DFT results

TiK2F6 (P-3m1) by r²SCAN+U+rVV10 → effective hole mass mh* along the direction of smallest mass 6.97 m_e, highest hole effective mass in any crystal direction 12.15 m_e, absolute VBM offset between spin channels 0.00 eV, splitting between the top two valence bands at the VBM 0.14 eV
TiHg3S2F6 (P-3m1) by r²SCAN+U+rVV10 → effective hole mass mh* along the direction of smallest mass 1.35 m_e, highest hole effective mass in any crystal direction 4.80 m_e, absolute VBM offset between spin channels 0.00 eV, splitting between the top two valence bands at the VBM 0.19 eV